a Si dangling bond (backed by three Si) near the interface of HfO2 on Si(001) (0.6 Å into the Si from interface 1, the upper (001) face of Si against HfO2, total charge 0, reaction: Si-F + H2O → Si-OH + HF) was studied in RPBE (remark: one path at one site in one model; the bonds that change differ from those named; an end point may not be fully relaxed; not checked against measurements), where its initial-state energy relative to the isolated neutral passivated site and gas-phase H2O equals 0.76 eV and its energy of the transition state with respect to a lone neutral passivated site and a free H2O molecule equals 1.45 eV. a Si3≡Si• dangling bond near the SiO2/Si(001) interface (0.7 Å into the Si from interface 2, total charge 0, reaction: Si-H + H2O → Si-OH + H2) was studied in r2SCAN (remark: one path at one site in one model; not checked against measurements), where its initial-state energy relative to the isolated neutral passivated site and gas-phase H2O equals -0.24 eV, its energy of the transition state with respect to a lone neutral passivated site and a free H2O molecule equals 1.41 eV and its product-state energy referenced to the isolated neutral passivated defect and gaseous H2O equals -0.43 eV.